DFT results

K₂PtSSe (#47) ((001) in-plane biaxial strain of -0.8%) was studied in DFT (LDA), where its elastic strain energy equals 1.186 meV atom⁻¹ and its average of the two in-plane principal stresses (tension taken as positive) equals -0.954 GPa. AlIn₅N₆ (#146) ((0001)-plane biaxial strain: -3.6%, cell clamped out of plane) was studied in PET-OMAD-S (machine-learned potential), where its elastic strain energy equals 42.39 meV atom⁻¹ and its average of the two in-plane principal stresses (tension taken as positive) equals -13.93 GPa. Ge₅Si₉ (#160) ((101̄0) in-plane biaxial strain of +0.5%) was studied in DFT (PBEsol), where its elastic strain energy equals 0.562 meV atom⁻¹ and its average of the two in-plane principal stresses (tension taken as positive) equals 0.888 GPa. TaWO4 (P-6m2) (-0.75% biaxial strain in the (0001) plane) was studied in rVV10 (remark: doubtful), where its elastic strain energy equals 2.618 meV atom⁻¹.